Formula  Space group  Case  Functional  Remark  Result
Mg solute atom at the [001] symmetric tilt Σ5 (210) grain boundary in face-centred cubic Ir  -  replacing the least crowded iridium atom, one solute atom for every 0.83 nm²  DFT-r2SCAN  this method missed its lab check  segregation energy from substitutional solution in bulk iridium (negative when the solute is bound) -0.52 eV
gas-phase reaction Si(NMe2)3(OEt) → Si(NMe2)3 + OEt  -  -  a collision-limit estimate on ωB97M-V//PBE0-D3(BJ)  not checked against measurements  upper bound on log10(k∞/s⁻¹) at 200 °C -35.2; upper bound on log10(k∞/s⁻¹) at 300 °C -25.4; upper bound on log10(k∞/s⁻¹) at 400 °C -18.5
AlCl3 adsorbed on amorphous SiO2 with 4.1 OH per nm²  -  coverage 0.69 per nm², intact  r2SCAN+rVV10  one small patch, and a learned potential made the glass; the surface is metastable, as it has a lower form  deformation energy of the substrate 0.53 eV; adsorbate strain energy (distortion/interaction analysis) 0.48 eV; interaction energy of the deformed adsorbate and surface -2.86 eV; change in nonlocal dispersion energy on adsorption -0.21 eV; adsorption ΔZPE 0.03 eV; largest harmonic wavenumber of the adsorbed species 579 cm-1
La-doped wurtzite Al0.75Sc0.25N with La on 16.7% of cation sites  -  (0001) film, 0% biaxial strain, one Al28Sc12La8N48 SQS, single-domain  DFT-PBEsol  not checked against measurements  stress-form piezoelectric constant (e33) 2.16 C/m2; stress-form piezoelectric constant (e31) -0.71 C/m2; stress-form piezoelectric constant (e15) -0.57 C/m2; thin-film piezoelectric stress constant e31,f (clamped) -1.97 C/m2
gas-phase reaction GeCl(NMe2)3 → Ge(NMe2)3 + Cl  -  -  PBE0-D3(BJ)  -  reactant Ge-Cl distance to the leaving group 2.191 angstrom; overall Wiberg-Mayer bond order between the leaving ligand and the rest of the complex 0.76; k_rel (relaxed force constant) of the bond undergoing dissociation 192 N/m; Bader charge of the leaving ligand in the reactant -0.61 e; vertical electronic dissociation energy (unrelaxed fragments) 432 kJ mol⁻¹
HfBr4 on the bare TiN(100) surface  -  adsorbed as the whole molecule, 0.86 per square nanometre  r2SCAN+rVV10  -  shortest adsorbate–surface Br–Ti distance 2.76 angstrom; shortest adsorbate–surface Hf–N distance 2.03 angstrom; largest adsorption-induced change in Br-Hf bond length 0.156 angstrom
bare W(110)  -  ordered monolayer of the carboxylic acid C13H26O2 (R-COOH → RCOO* + ½ H2, R = dodecyl), 4.04 molecules per nm², 2 per cell  optB88-vdW on rev-vdW-DF2 geometries  this kind of calculation missed its lab check; such changes were mostly too negative; noisy by about 0.05 eV  coating-induced work function change -2.02 eV
the aqueous conversion of [Ce(C4H4O6)(H2O)6]²⁺ (square antiprismatic, singlet, ligand bound by 1 alcohol O and 1 carboxyl O, protonated at alcohol O and carboxyl O) to [Ce(C4H4O6)(H2O)7]²⁺ (tricapped trigonal prismatic, singlet, ligand bound by 1 alcohol O and 1 carboxyl O, protonated at alcohol O and carboxyl O)  -  balanced by liquid water; ligand, in any protonation state: L-tartrate  ωB97M-V/SMD//B3LYP-D4 with no outer waters  not checked against measurements  standard Gibbs free energy change at 25 °C 9.4 kJ mol⁻¹
a-InGaZnO (In:Ga:Zn = 1:1:2)  -  O atom (bonded to 2 In, 1 Ga and 1 Zn; to 2 In and 1 Ga without the defect; 3.43 Å from the defect) at an O vacancy (charge +2; the missing O was bonded to 3 In and 1 Zn; nearest metals In at 2.1 Å, In at 2.2 Å, Zn at 2.4 Å, In at 2.8 Å and Zn at 3.5 Å)  DFT-r2SCAN  not checked against measurements; a learned potential made the glass; includes a lasting rearrangement of the glass; without the cell's charged background, about 0.2 eV higher per unit of positive charge; with the core hole its sign may differ  O 1s BE shift (initial state only) vs. mean O BE of the defect-free film 0.15 eV; initial-state contribution to the O 1s binding energy shift, referenced to the same atom with no defect present -0.14 eV
reaction HCHO* → CH2* + O* on Si-terminated ZrSi2(021) (axes c < a < b)  -  -  RPBE//rev-vdW-DF2  -  reaction barrier measured from the adsorbed reactant 0.84 eV; ETS − E(gas-phase reactant) -0.40 eV
a-InGaZnO (In:Ga:Zn = 3:1:1)  -  O atom (bonded to 3 In; 2.62 Å from the defect) at interstitial H (charge -1; as H on metal; nearest metals In at 1.9 Å, In at 2.1 Å, In at 2.9 Å, In at 3.2 Å and In at 3.7 Å)  DFT-r2SCAN  not checked against measurements; a learned potential made the glass; usually not the lowest form at this charge; includes a lasting rearrangement of the glass; without the cell's charged background, about 0.2 eV higher per unit of positive charge; with the core hole its sign may differ  O 1s BE shift (initial state only) vs. mean O BE of the defect-free film -0.47 eV; initial-state contribution to the O 1s binding energy shift, referenced to the same atom with no defect present -0.35 eV
ligand-exchange pathway from MoF6 + AlI3 to MoF5I + AlFI2 in the gas phase  -  -  ωB97X-D3(BJ) (ωB97X-V for some structures)  -  molar entropy of the transition structure for elementary step 1 of 2 on the singlet PES relative to the separated reactants (298 K, 1 bar) -162.4 J/(mol K); ZPE contribution to ΔH‡ referenced to infinitely separated reactants (singlet channel, step 1 of 2) 3.1 kJ mol⁻¹
bare (10-10)-oriented wurtzite ZnO substrate  -  reaction WF6 → WF5* + F* (dissociative adsorption), 1.34 nm² surface cell  transition-state theory on HSE06-D3(BJ)//r2SCAN+rVV10  r2SCAN+rVV10 missed its lab check on barriers  common logarithm of the rate constant in s⁻¹ for the adsorbed reactant to cross the barrier at 100 °C 8.9; common logarithm of the rate constant in s⁻¹ for the adsorbed reactant to cross the barrier at 200 °C 9.8; common logarithm of the rate constant in s⁻¹ for the adsorbed reactant to cross the barrier at 300 °C 10.4; common logarithm of the rate constant in s⁻¹ for the adsorbed reactant to cross the barrier at 400 °C 10.8
diamond cubic Si  Fd-3m  Sb on Si's site next to interstitial N, charge +1, Cs symmetry, local vibrational mode: the highest of 2  HSE06 at r2SCAN's lattice  -  harmonic vibrational frequency (64-site supercell, single k-point) 935 cm-1
amorphous In-Ga-Zn oxide (In:Ga:Zn = 2:1:2)  -  O atom (bonded to 1 In and 2 Ga; to 2 In and 2 Ga without the defect; 1.99 Å from the defect) at an O vacancy holding one H (charge +1; as H on metal; the missing O was bonded to 1 In and 2 Ga; nearest metals Ga at 2.1 Å, Ga at 2.4 Å, In at 2.7 Å, Zn at 3.2 Å and Zn at 3.2 Å)  HSE06 on r2SCAN geometries  such values missed their lab check; a learned potential made the glass  oxygen-17 quadrupolar coupling C_Q 4.08 MHz
OH-terminated amorphous Ta2O5 (4.7 OH nm⁻²)  -  reaction C5H13O2Si* + H* → C3H8 + C2H6O2Si* at a full inhibitor layer of trimethoxy(propyl)silane (bound by Si(nPr)(OMe)3 + H* → SiC5H13O2* + CH4O; 1.6 per nm²), 1.27 nm² supercell  HSE06-D3(BJ)//r2SCAN+rVV10  r2SCAN+rVV10 missed its lab check on layers' densities and losses; one patch of a glass that a learned potential made; the gaseous product is hardly bound there; the slab has a lower form  reaction energy to the adsorbed products 1.36 eV
low-density a-InGaZnO4 model with ρ = 5.24 g·cm⁻³  -  O atom (neighbours Zn at 1.93 Å (which has 4 O), Ga at 1.94 Å (3 O), In at 2.23 Å (5 O), In at 2.27 Å (6 O); 3.09 Å from the defect) at an O vacancy holding one H (charge 0; as H on metal; the missing O was bonded to 2 Ga and 1 Zn; nearest metals Ga at 1.8 Å, Ga at 2.0 Å, Zn at 2.3 Å, In at 3.4 Å and In at 3.9 Å)  LAK on r2SCAN geometries  not checked against measurements; a learned potential made the glass; it may ionize in a larger cell; this form is never the stable one in HSE06  isotropic ¹⁷O hyperfine constant a_iso -45.5 MHz; ¹⁷O hyperfine tensor eigenvalue closest to zero -38.9 MHz; ¹⁷O hyperfine tensor eigenvalue of second-largest magnitude -39.0 MHz; ¹⁷O hyperfine coupling Azz (largest-magnitude principal value) -58.7 MHz
gaseous Ru(EtCp)Et(CO)2⁺  -  doublet, cation of: dicarbonyl(ethyl)(ethylcyclopentadienyl)ruthenium  ωB97X-D3(BJ)  -  Hirshfeld charge on Ru 0.43 e; total Hirshfeld charge of the C2H5C5H4 fragment 0.35 e; ethyl group Hirshfeld charge q(Et) 0.05 e; least positive Hirshfeld partial charge among the CO ligands 0.08 e; most positive carbonyl ligand charge (Hirshfeld) 0.09 e; net Hirshfeld spin population at the Ru site 0.51
GaAs:Te (F-43m, N_Te = 3.4×10²⁰ cm⁻³, 1.56% of As sites)  -  non-SOC calculation, ordered array of neutral impurities, host at its undoped r2SCAN lattice constants  DFT-r2SCAN  not checked against measurements  cell volume times rms matrix element of the dopant potential between conduction states separated by 0.96 Å⁻¹ and lying 0.43 eV from the band edge 31 eV Å³
2H-aluminum nitride  -  antimony dopant on an aluminum site  DFT-r2SCAN  -  no. of unpaired e⁻ (charge +2) 0.0; no. of unpaired e⁻ (charge +1) 1; no. of unpaired e⁻ (charge 0) 0.0; no. of unpaired e⁻ (charge -1) 1; no. of unpaired e⁻ (charge -2) 0.0; on-site magnetic moment of Sb in the +1 charge state, integrated over the PAW sphere 0.15 μB
gas-phase SnO(OH)2 fragmenting into Sn(OH)2 and atomic oxygen  -  -  PBE0-D3(BJ)//ωB97X-D3(BJ)  not checked against measurements  bond dissociation energy (BDE) at 0 K 2.31 eV
NH2/NH-terminated amorphous Si3N4 (4.3 NH2/nm², 4.3 NH/nm²)  -  (cyclopentadienyl)tris(dimethylamido)hafnium adsorbed on a full inhibitor layer of trichloro(propyl)silane (bound by Si(nPr)Cl3 + H* → SiC3H7Cl2* + HCl; 2.6 per nm²), less one molecule per cell,, 1.16 nm² supercell  ωB97M-V//r2SCAN+rVV10  not checked against measurements; one patch of a glass that a learned potential made; the slab has a lower form  molecular ΔE_ads (negative for binding) -0.83 eV
single Ga interstitial in H-free a-SiOC containing 9% C  -  q = +3, midgap Fermi level, mean over the most stable site in each supercell  r2SCAN+rVV10 on r2SCAN geometries  not checked against measurements; the glass is a bond-switching model  incorporation energy with respect to bulk Ga 5.93 eV; formation energy with μ_Ga set to the energy of an isolated Ga atom 2.90 eV
substitutional F on the O site in amorphous In-Ga-O (In:Ga = 2:1)  -  oxygen position formerly bound to four indium atoms at 2.16, 2.17, 2.25 and 2.30 Å, Fermi level at the bottom of the conduction band, relative to half a molecule each of F2 and O2  DFT-r2SCAN  a learned potential made the glass; not checked against measurements; one site in one model; may include the glass's own relaxation  formation energy in charge state +1 -1.42 eV
Co + Y system (two neutral atoms in free space)  -  lowest-energy electronic solution found, classical scattering integral over the repulsive part of the pair potential, energy as ECM  scalar-relativistic CCSD(T)  not checked against measurements; less sure, as one determinant describes the pair poorly  σm at 100 eV 3.57 Å²; σm at 300 eV 2.33 Å²; σm at 1000 eV 1.35 Å²; σm at 3000 eV 0.701 Å²
the fcc Cu(111) / Os2Al3-type Os2Al3(110) junction  -  listed from the bottom up, matched at 12:2 surface cells, strained by up to 2.3%, each crystal's close-packed rows turned from the last one's by 12°  r2SCAN + Landauer transport  this method missed its lab check on sharp joins of pure metals; an idealized interface  area-specific resistance 2.54 fΩ m²; ⟨R⟩ for electrons impinging from the bottom Cu lead 77.0 %; mean interface reflection probability for electrons from the upper Os2Al3 53.4 %; area-normalised Landauer conductance, G/A 0.2563 ×10¹⁵ S/m²
nickel adatom on the silicon-terminated NiSi2(111) surface  -  -  r2SCAN+rVV10//rev-vdW-DF2  the same calculation in rev-vdW-DF2 missed its lab check  formation energy with solid elemental Ni as reference -0.28 eV
gas-phase ion-pair dissociation e⁻ + TaHF3 → TaF3⁺ + H⁻ + e⁻  -  -  B2GP-PLYP-D3(BJ)//ωB97X-D3(BJ)  not checked against measurements  thermochemical onset at 0 K 10.20 eV
gaseous MoSCl4  -  name: tetrachlorosulfidomolybdenum  binary-encounter-Bethe (BEB) theory on Hartree-Fock orbitals with an ωB97M-V threshold  not checked against measurements; Hartree-Fock's electronic state may differ from DFT's  peak value of the total electron ionisation cross-section Q_ion 19.4 Å²; incident electron energy at maximum ionization cross section 71 eV
reaction ZrOBr2⁺(g) → ZrBr2(g) + O⁺(g)  -  -  ωB97M-V//ωB97X-D3(BJ)  not checked against measurements  dissociation energy at 0 K 11.26 eV
gallium oxide (Ga2O3)  C2/m  β-Ga₂O₃ prototype, setting b < c < a, β = 104°, tensile axis ∥ [010], other σij = 0  DFT-r2SCAN  -  tensile modulus at low strain 279 GPa
P21/c ZrO2 with 12.5% of the cations replaced by Ge  -  σ = 0, single SQS configuration, Zr28Ge4O64  DFT (LDA)  the monoclinic phase is strongly distorted  average low-frequency dielectric constant at constant strain 19.9; lowest principal static dielectric constant at constant strain 16.6; intermediate principal component of the static permittivity tensor (clamped) 20.6; largest principal static dielectric constant at fixed strain 22.6